Rh2As [Fm-3m, #225] by r2SCAN -> shear modulus 80 GPa, Young's modulus 213 GPa
Rh2Ti2Sc [I4/mmm, #139] by r2SCAN -> shear modulus 15 GPa, Young's modulus 43 GPa
C11b Pd2Hf by r2SCAN -> shear modulus 44 GPa, Young's modulus 121 GPa
CrTeCl [Pmmn, #59] by r2SCAN+rVV10 -> shear modulus 18 GPa, Young's modulus 46 GPa